First-principles data

Task: estimate the PBE0@PBE result for an atomically thin sheet of ordered Sn0.5Ge0.5S (lattice fixed to that of SnGeSe2).
Answer: theoretical band gap E_g 2.77 eV

Task: estimate the PBEsol result for Ga4Al2P3As3 (P3m1) (+1% uniaxial strain along [11-20]).
Answer: theoretical band gap E_g 0.67 eV

Q: What does LDA give for YAs3O8 (Cm)?
A: The theoretical band gap E_g is 1.19 eV.

Q: What does WC give for Ni4HfZrSi4 (Cmmm)?
A: The theoretical band gap E_g is 0.00 eV.

Task: estimate the HSE06@PBE result for MgZn5Te6 (magnesium zinc telluride) (Cm).
Answer: theoretical band gap E_g 1.96 eV

As measured, LaAlO3 (perovskite, R-3c) has a band gap of 5.6 eV.
Task: estimate the optB88-vdW result for LaAlO3 (lanthanum aluminate) (I4/mcm).
Answer: theoretical band gap E_g 3.55 eV

Task: estimate the HSE06 result for SnPb3S4 (tin lead sulfide) (Pm-3m).
Answer: theoretical band gap E_g 0.00 eV

Q: What does PBE give for Ta3Nb4C7 (tantalum niobium carbide) (C2/m) (lattice fixed to that of Ta3Nb4N7)?
A: The theoretical band gap E_g is 0.00 eV.

Q: What does LDA give for SbNbBi2F2 (P-6m2)?
A: The theoretical band gap E_g is 0.00 eV.

Task: estimate the GLLB-SC result for an atomically thin sheet of ZrNCl (zirconium nitride chloride) (uniaxially strained in-plane by +1.5%, normal to a shortest lattice vector, remaining dimensions unchanged).
Answer: theoretical band gap E_g 3.59 eV

Q: What does HSE06@PBE give for LiAlH4 (lithium aluminum hydride) (I4_1/a) (+2% uniaxial deformation along [001], cell otherwise fixed)?
A: The theoretical band gap E_g is 4.89 eV.

Measurements on NiAl2O4 (Fd-3m) find an optical gap of 3.34 eV (spinel, ceramic, 298 K, UV-Vis absorption).
Q: What does PBEsol give for NiAl2O4 (nickel aluminate) (Fd-3m)?
A: The theoretical band gap E_g is 0.00 eV.

Q: What does PBEsol give for ZrMoN2 (zirconium molybdenum nitride) (P-6m2) (under biaxial strain of +0.5% in the (0001) plane)?
A: The theoretical band gap E_g is 0.00 eV.

Q: What does r2SCAN give for LaYAlGaO6 (R3) (+1.5% biaxial strain in the (0001) plane)?
A: The theoretical band gap E_g is 4.92 eV.

Experimentally, InPO4 (orthorhombic, Cmcm) has a band gap of 4.5 eV.
Task: estimate the MS2 result for InPO4 (indium phosphate) (P3_121).
Answer: theoretical band gap E_g 3.52 eV

Q: What does HSE06@PBE give for Na2MgZnAs2 (sodium magnesium zinc arsenide) (P-4m2) (under biaxial strain of +1% in the (001) plane)?
A: The theoretical band gap E_g is 1.28 eV.

As measured, BN (hexagonal, P63/mmc) has a band gap of 6.4 eV (approximate).
Q: What does GW (G₀W₀@PBE) give for wurtzite boron nitride?
A: The theoretical band gap E_g is 6.77 eV.

Experimentally, BeS (F-43m) has a band gap of 5.5 eV.
Q: What does HSE06@PBE give for wurtzite beryllium sulfide (P6_3mc)?
A: The theoretical band gap E_g is 4.70 eV.

Q: What does LDA give for an atomically thin sheet of ordered Hf0.5Zr0.5S2?
A: The theoretical band gap E_g is 0.99 eV.

Task: estimate the PBE result for HfTi3TaN5 (hafnium titanium tantalum nitride) (R3m).
Answer: theoretical band gap E_g 0.00 eV

Q: What does PBE give for RhCuAl4 (I422) (+2% uniaxial strain along [001])?
A: The theoretical band gap E_g is 0.00 eV.

Task: estimate the AM05 result for LaTeCl (P4/nmm) (-3.6% [110] uniaxial strain).
Answer: theoretical band gap E_g 0.46 eV

Task: estimate the PBEsol result for Co3LaB4O12 (R32).
Answer: theoretical band gap E_g 0.68 eV

Task: estimate the r2SCAN result for orthorhombic silicon disulfide (Ibam).
Answer: theoretical band gap E_g 2.96 eV